[revTPSS] SrPb2O2Br2 (space group P-1): computed band gap = 2.44 eV